At the r2SCAN level, Al2Cu5Mg (I41/amd) shows a worst-axis resistivity scaling figure of merit ρ0 × λ of 9.97 ×10⁻¹⁶ Ω m².
According to r2SCAN, Y3PdAu2 (P4/mmm) has a CIE L* of 69, an a* (CIELAB colour) of 12, a yellowness (b*) of 21 and a C* (CIELAB color) of 24.
According to r2SCAN, Ag2AuInSr (Imm2) has an imaginary dielectric function ε2 (interband only) at 3 eV of 3.5 and an imaginary dielectric function ε2 (interband only) at 5 eV of 3.9.
At the r2SCAN+rVV10 shifted to the HSE06 gap level, Br6CeLi2 (P-31c) shows a refractive index for 589 nm light polarised normal to the c axis of 2.16 and a c-axis refractive index at 589 nm of 2.07.
At the r2SCAN level, PRhSr (P213) shows a N(EF) of 0.22 per eV per atom.
According to r2SCAN, Mg2Ir4AlSi3 (P-4m2) (remark: metallic, and in good metals electrons carry most of the heat) has a bulk/shear modulus ratio of 3.21, a longitudinal sound velocity of 5.06 km/s, a shear sound velocity of 2.37 km/s, a mean sound speed of 2.67 km/s, a Debye characteristic temperature of 316 K and a κ_min of 0.86 W/mK.
At the r2SCAN+rVV10 level, C10H14N3O8P (P-1) shows a shortest H–O bond length of 0.98 angstrom, a shortest C–H bond length of 1.08 angstrom, a shortest O–N bond length of 1.23 angstrom, a shortest C–O bond length of 1.24 angstrom, a C–C nearest-neighbor distance of 1.37 angstrom and a shortest C–P bond length of 1.78 angstrom.
According to r2SCAN+U, NiO6Sr2Te (Fm-3m) has an energy above hull (E_hull) of 10 meV per atom, a density ρ of 6.12 g cm⁻³ and a formation energy per atom including spin-orbit coupling of -2.210 eV per atom. When NiO6Sr2Te (monoclinic distorted perovskite, C2/m) is measured, the density is 6.15 g/cm³ (X-ray density, X-ray diffraction).
At the r2SCAN+U level, MnO4S (Pnma) shows an effective hole mass parallel to a of 2.1 m0, a b-axis hole mass mh,b of 5.6 m0 and a c-axis hole mass mh,c of 8.1 m0.
According to r2SCAN+rVV10, AgSiSr2 (R3m) has a CIE L* of 70, an a* (CIELAB colour) of -1, a yellowness (b*) of 0.00 and a C* (CIELAB color) of 1.
According to r2SCAN+rVV10, C18H10Ca2CuO14 (P-1) has a shortest H–O bond length of 0.97 angstrom, a shortest H–C bond length of 1.08 angstrom, a shortest C–O bond length of 1.24 angstrom, a C–C nearest-neighbor distance of 1.39 angstrom, a shortest Cu–O bond length of 1.95 angstrom and a shortest Ca–O bond length of 2.27 angstrom.
At the r2SCAN level, TiNb2Mn (I4/mmm) shows a CIE L* of 81, an a* (CIELAB colour) of 1, a yellowness (b*) of 0.00 and a C* (CIELAB color) of 1.
According to r2SCAN+U shifted to the HSE06 gap, TiVO4 (P21/c) has a n(589 nm) at 28° from the a axis of 2.46, an index of refraction along b at a wavelength of 589 nm of 2.63 and a n(589 nm) at 10° from c of 2.72.
According to r2SCAN+rVV10, BiPdTe (P213) has a mean Bader effective charge QB of Bi of 0.55 e, a mean Bader effective charge QB of Pd of -0.34 e and a mean Bader effective charge QB of Te of -0.20 e.
At the r2SCAN level, Au3Ca5 (I4/mcm) shows a real part of the dielectric constant at a wavelength of 633 nm of -12 and an ε″(633 nm) of 11.
At the r2SCAN level, AuGa2Pd2 (P4/mbm) shows a reflectance at a wavelength of 450 nm of 55 %, a reflectance at a wavelength of 550 nm of 54 %, a reflectance at a wavelength of 633 nm of 50 % and a reflectance at a wavelength of 650 nm of 50 %.
According to r2SCAN, InSnY2 (P21/m) has a single-crystal elastic constant C11 of 134 GPa, a single-crystal elastic constant C12 of 31.5 GPa, a single-crystal elastic constant C13 of 38.9 GPa, a single-crystal elastic constant C22 of 120 GPa, a single-crystal elastic constant C23 of 48.7 GPa and a single-crystal elastic constant C33 of 105 GPa.
At the r2SCAN level, RhInGa (P-62m) shows a magnitude of CQ(Ga) of 21.1 MHz and a maximum gallium nuclear quadrupole resonance (NQR) frequency of 10.5 MHz.
According to r2SCAN+rVV10, La4ON2 (R-3m) has an ωp of 2.91 eV, an rms Fermi velocity ⟨v_F²⟩^(1/2) of 4.33 ×10⁵ m/s, a resistivity–mean free path product (ρλ) of 27.0 ×10⁻¹⁶ Ω m², a lowest free-carrier plasma energy of 1.81 eV, a ħω_p (max) of 3.32 eV and a product of resistivity and electron mean free path along the most favourable axis of 20.4 ×10⁻¹⁶ Ω m².
According to r2SCAN+rVV10 shifted to the HSE06 gap, GaSe3V (P21/m) has an index of refraction along b at a wavelength of 589 nm of 2.01, a n(589 nm) at 16° from c of 2.40 and a n(589 nm) at 22° from the a axis of 3.34.
At the r2SCAN level, HfO6RhSr2 (C2/m) shows a net magnetization of 0.091 T and a DOS spin polarization at EF of -100 %.
At the r2SCAN level, MoN4Na6 (P63mc) shows a n(Mo 4d) per atom summed over filled states of 3.9, a barycentre of the filled part of the Mo 4d band referenced to the valence band edge Ev of -3.09 eV, a n(N 2p) per atom summed over filled states of 4.4 and a barycentre of the filled part of the N 2p band referenced to the valence band edge Ev of -1.43 eV.
At the r2SCAN+rVV10 level, BaGeS3 (P21/c) shows an electron effective mass me* along the b direction of 0.51 m0, an electron mass 4° off the [10−1] direction of 0.65 m0 and a mn* at 29° to the bc-plane normal of 1.7 m0.
According to r2SCAN+rVV10, Ag2AlSnTe4 (I-4) has a net magnetization of 0.011 T and a DOS spin polarization at EF of -5 %.